compound; case; theory; remark; sphere-projected s population difference for the same atom (defective minus defect-free)
a-InGaZnO₄ at a low density of 4.75 g/cm³; "In atom (with a share of the trapped electrons; neighbours O at 2.17, 2.20 and 2.20 Å; nearest metal Zn at 2.54 Å; 2.87 Å from the defect) at an O vacancy (charge 0; the missing O was bonded to 2 In, 1 Ga and 1 Zn; nearest metals Ga at 2.0 Å, Zn at 2.5 Å, In at 2.6 Å, In at 2.9 Å and Zn at 3.3 Å)"; r²SCAN; a learned potential made the glass; 0.20